formula	functional	remark	static dielectric constant
melt-quenched amorphous (ZrO2)0.45(HfO2)0.36(MgO)0.19	r2SCAN meta-GGA	a learned potential made the glass	22.019
a-Zn32.6Ga14O53.5	r2SCAN meta-GGA	a learned potential made the glass	12.263
amorphous As31Ge7Se62	r2SCAN meta-GGA	a learned potential made the glass	9.722
amorphous Ge26Se39S35	r2SCAN meta-GGA	a learned potential made the glass	6.521
melt-quenched amorphous (HfO2)0.582(Al2O3)0.184(Sc2O3)0.082(SiO2)0.152	r2SCAN meta-GGA	a learned potential made the glass	13.098
melt-quenched amorphous (Ta2O5)0.389(TiO2)0.473(Al2O3)0.137	r2SCAN meta-GGA	a learned potential made the glass	19.419
amorphous In58Zn42 oxide	r2SCAN meta-GGA	a learned potential made the glass	14.841
melt-quenched amorphous (In2O3)0.354(Ga2O3)0.22(GeO2)0.425	r2SCAN meta-GGA	a learned potential made the glass	11.554
amorphous Al92Zr8 oxide	r2SCAN meta-GGA	a learned potential made the glass	10.098
melt-quenched amorphous (SnO2)0.656(ZnO)0.198(SiO2)0.104(Ga2O3)0.042	r2SCAN meta-GGA	a learned potential made the glass	13.326
melt-quenched amorphous Al0.71Hf0.29O1.501N0.096	r2SCAN meta-GGA	a learned potential made the glass	12.463
melt-quenched amorphous (Ta2O5)0.7(Nb2O5)0.18(Bi2O3)0.12	r2SCAN meta-GGA	a learned potential made the glass	21.163
a-B20.6Ge14Si2.2O63.2	r2SCAN meta-GGA	a learned potential made the glass	4.226
amorphous Zr66Ta34 oxide	r2SCAN meta-GGA	a learned potential made the glass	22.788
amorphous Zr82Y18 oxide	r2SCAN meta-GGA	a learned potential made the glass	24.134
melt-quenched amorphous (ZnO)0.555(SnO2)0.398(Ga2O3)0.047	r2SCAN meta-GGA	a learned potential made the glass	15.435